DFT results

hexagonal Al5W (P6_322) by r²SCAN → mean interband ε2 from 800 to 2500 nm 18